Formula, Space group, Method, Atomic volume [Å³ per atom]
PbNbO3, Pm-3m, PET-OMat-S (machine-learned potential), 13.9